transition-state theory on HSE06-D3(BJ)//r²SCAN+rVV10 run on amorphous Si3N4 with 4.3 NH2 and 4.3 NH per nm², (cyclopentadienyl)tris(dimethylamido)hafnium adsorbed on a full inhibitor layer of pivalic acid (bound by tBuCOOH + NH2* → C5H9O2* + NH3; 3.4 per nm²), 1.16 nm² cell, gas at 10 Pa (remark: not checked against measurements; one patch of a glass that a learned potential made; the slab has a lower form; with estimated vibrations) finished: lg θ_eq for molecular adsorption at 250 °C, with no reactions considered = -8.9
PBEsol run on Mo [Im3̄m], nitrogen interstitial at a 71° mixed dislocation with Burgers vector b = 1/2⟨111⟩, Burgers vector 1/2⟨111⟩, line along ⟨111⟩, glide plane (110), one defect per 8.1 Å of line finished: nearest-neighbor distance of N at the dislocation core = 2.03 angstrom, net charge of N at the dislocation core from Löwdin population analysis = -0.64 e, distance of the lowest-energy site from the dislocation core centre = 2.6 angstrom, percentage excess in Voronoi volume at its preferred site in the pristine core = 9.2 %
transition-state theory on optB88-vdW//r²SCAN+rVV10 run on Ru (0001), bare, reaction Al(iBu)3 → AlC4H9* + C4H9* + C4H9* (in which further bonds part too; Al(iBu)3 = triisobutylaluminium), 1.57 nm² cell, gas at 10 Pa (remark: r2SCAN+rVV10 missed its lab check on sticking probabilities; an upper limit; no saddle was found; other bonds change too) finished: base-10 logarithm of the per-site net rate in s⁻¹ at 150 °C, assuming no competing reactions = 4.3, base-10 logarithm of the per-site net rate in s⁻¹ at 250 °C, assuming no competing reactions = 4.2, base-10 logarithm of the per-site net rate in s⁻¹ at 350 °C, assuming no competing reactions = 4.2, base-10 logarithm of the per-site net rate in s⁻¹ at 450 °C, assuming no competing reactions = 4.1
PBEsol on HSE06 geometries run on zinc-blende SiC, Cl atom occupying a C lattice site (ClC), 3C polytype, charge +2, spin 1/2, about Td symmetry, nucleus: C with 4 Si at 1.82 to 1.92 Å, 1.82 Å from the atom with the most spin, mean of 12 alike (remark: the cell is far too small for this state) finished: ¹³C Fermi contact term a = 3.65 MHz, ¹³C anisotropic hyperfine parameter b (A∥ = a + 2b) = -0.12 MHz, spin density integrated over the atom's Voronoi cell = 0.004 electrons
r²SCAN run on NbN [P6̄m2], Al impurity, rich limits set by the pure elements or spontaneous vacancies, ignoring other compounds (remark: this method missed its lab check) finished: equilibrium E_a for Nb-vacancy-assisted diffusion from the ground-state site, Nb-rich = 5.69 eV, activation energy for Nb-vacancy-mediated diffusion at equilibrium under N-rich conditions, referenced to the most stable site = 3.03 eV
rev-vdW-DF2 run on SiBrCH₃* → CH₃* + SiBr* on TiSi₂(021) (C49, Si-term., a < c < b) (remark: not checked against measurements) finished: surface reaction energy ΔE, each adsorbate in its own cell = -0.45 eV
DD-r²SCAN run on InGaZnO₄ [P2/m], vacancy–H complex (V_Zn–Hᵢ), with its cations ordered, in its lowest form at each charge (remark: not checked against measurements) finished: lowest principal value of the elastic dipole tensor for q = -1, E_F = E_VBM (positive = expansive) = -8.5 eV, intermediate principal double-force moment of the defect (elastic dipole, positive = expansive), charge -1, Fermi level at the top of the valence band = 0.2 eV, largest principal value of the elastic dipole tensor in charge state -1 with the Fermi level at the VBM (positive for lattice expansion) = 1.3 eV
rev-vdW-DF2 run on *CCCHCHO → *CHCHCC + *O over Cu(111) (remark: not checked against measurements) finished: surface reaction energy ΔE, each adsorbate in its own cell = 0.92 eV
ωB97M-V//ωB97X-D3(BJ) run on reaction of MoCl₄ with HI to form MoCl₃I and HCl in the gas phase finished: κ_Eckart (highest TS, 100 °C) = 1, κ_Eckart (highest TS, 200 °C) = 1, κ_Eckart (highest TS, 300 °C) = 1, κ_Eckart (highest TS, 400 °C) = 1
r²SCAN run on monoclinic ZrO2 [P21/c], Se on O's site, in its lowest form at each charge (remark: one charge would lose its carrier to a band; not checked against measurements) finished: acceptor ionization energy (0/1−) = 4.20 eV, shift per unit pressure of the (0/-1) defect level measured from the valence band edge, E_T − E_V = 20 meV/GPa, rate of change with pressure of E_C − E_T for the (0/-1) level = -19 meV/GPa
r²SCAN on r²SCAN+rVV10 geometries run on RuAl(110) (clean surface), C atom (in C4H12N2Si; bonded to 3 H and N; one of 4 alike) of reacted SiH2(NMe2)2 (split into C4H12N2Si (on Al and Ru) and 2 × H (on Ru)), coverage 1.00 per nm² (remark: other products may be lower) finished: ground-state q_Bader(C) = 0.35 e, max–min spread in initial-state C 1s chemical shifts among like atoms = 0.34 eV
a collision-limit estimate on ωB97M-V//PBE0-D3(BJ) run on gas-phase reaction YCl2(NHtBu) → YCl2 + NHtBu (remark: not checked against measurements) finished: common logarithm of an upper bound on the high-pressure-limit rate constant in s⁻¹ at 200 °C = -25.0, common logarithm of an upper bound on the high-pressure-limit rate constant in s⁻¹ at 300 °C = -17.2, common logarithm of an upper bound on the high-pressure-limit rate constant in s⁻¹ at 400 °C = -11.7